Computed values

Task: estimate the HISS result for the (110) surface of Pt3Cu2 (P4/m) (17.2 Å film).
Answer: calculated E_gap 0.00 eV

Task: estimate the r²SCAN result for a neutral missing Li atom (V_Li) in monoclinic LiRuBi₂O₆ (P2₁/c, monoclinic) (supercell size: 40 atoms) (remark: not the ground state).
Answer: calculated HOMO-LUMO gap 0.000 eV

Q: What does PBEsol+D3(BJ) give for monoclinic Sn₄BiAsP (P2₁/m, monoclinic)?
A: The DOS within ~0.4 eV of E_F is 0.410 states/eV per atom.

Q: What does PBEsol+U give for trigonal TlCrOsO₆ (P312, trigonal)?
A: The magnetic moment per atom is 0.34 Bohr magnetons per atom.

Task: estimate the GGA-PBEsol result for hexagonal CmCl₃(101̄0) (P6₃/m, hexagonal) (t_film = 12.7 Å).
Answer: average nearest-neighbor distance ⟨d_NN⟩ 2.815 Å, height difference between the highest and lowest nuclei in the film 11.61 Å and shortest nearest-neighbor distance 2.761 Å

Task: estimate the LDA result for a neutral native In interstitial (Inᵢ) in rhombohedral In₃Se₂S₂ (R3m, rhombohedral) (vs. pure elements, 28 atoms/cell) (remark: doubtful: it includes the strain energy of another functional's geometry).
Answer: defect formation energy -0.51 eV

Q: What does HSE12s give for vanadium at the Mo position (site 3 of 3) in monoclinic Ta₆WMo₅ (C2/m, monoclinic) (substitution level 1/10)?
A: The DOS within ~0.4 eV of E_F is 0.723 states/eV per atom.

Task: estimate the PET-MAD-S 1.6 (machine-learned potential) result for monoclinic Y₃ScTe₈ (C2, monoclinic).
Answer: v_t (polycrystal) 1.800 km/s and Debye temperature from elastic wave velocities 191.7 K

Q: What does r²SCAN give for hexagonal MoNi₅(101̄0) (P6̄2m, hexagonal) (t_film = 7.5 Å)?
A: The DOS within ~0.2 eV of E_F is 1.153 states/eV per atom.

Q: What does r²SCAN give for Cs4Pb4I7Cl5 (Pm)?
A: The enthalpy of formation is -1.49 eV atom⁻¹.

Q: What does r²SCAN give for Ti at the Zr position (Ti_Zr) in orthorhombic Zr₂Ir₃PtSi₄ (C222, orthorhombic) (substitution level 1/6)?
A: The ΔE_sub is 1.22 eV.

Task: estimate the HSE06 result for Ge at the Si position (Ge_Si) in tetragonal BeSiSb₂ (I4̄2d, tetragonal) (25% Ge-doped).
Answer: calculated largest gap near E_F 0.700 eV and calculated HOMO-LUMO gap 0.700 eV

Task: estimate the LDA result for Ga at the Ti position (Ga_Ti) in C15 TiCo₂ (Fd3̄m, cubic) (substitution level 1/8).
Answer: DOS within ~0.4 eV of E_F 1.417 states/eV per atom

Task: estimate the BEEF-vdW result for the (11-20) surface of Rb2KAt3 (P-3m1) (7.8 Å film).
Answer: E_vac − E_VBM 5.10 eV

Task: estimate the BLYP result for In substituting for Zn (site 3 of 3) in Zn3S2Se (Cmc21) (16.7% In) (remark: doubtful).
Answer: cell spin magnetic moment 0.306 μ_B and maximum spin magnetic moment on a single atom 0.078 μ_B

Task: estimate the BEEF-vdW result for a slab model of the (010) surface of Y₃Si (ca. 14 Å thick, outermost yttrium exchanged for lutetium).
Answer: vacuum work function 3.26 eV

Task: estimate the B1WC result for a neutral Rb vacancy in CsRbCdHgSb2 (P3m1) (24-atom cell).
Answer: calculated HOMO-LUMO gap 0.000 eV

Task: estimate the GGA-PBEsol result for orthorhombic ScAuSnS₂Se (Cmcm, orthorhombic).
Answer: direction-averaged hole mass m_h (harmonic mean) 0.318 m0

Task: estimate the HSE06 result for monoclinic In₃Al₂P₅(010) (Cm, monoclinic) (t_film = 8.1 Å).
Answer: conduction band minimum below the vacuum level 3.81 eV

Task: estimate the GGA-PBEsol result for CaBe2Ge2-type ThCo₂P₂(100) (t_film = 6.0 Å).
Answer: γ_surf 1.80 J/m^2

Task: estimate the HSE06 result for Se at the O position (Se_O) in layered lithium niobite (substitution level 1/16).
Answer: ΔE_sub 5.04 eV

Task: estimate the r²SCAN result for a neutral missing P atom (V_P) (site 2 of 4) in orthorhombic InAl₄P₄As (Imm2, orthorhombic) (supercell size: 30 atoms).
Answer: calculated largest gap near E_F 0.448 eV

Q: What does HISS+SOC give for tetragonal MgY₂Ga₂(100) (P4/mbm, tetragonal) (t_film = 3.7 Å)?
A: The calculated E_gap is 0.00 eV.

Q: What does SCAN+rVV10 give for BaVO3 (R-3m)?
A: The calculated E_gap is 0.00 eV.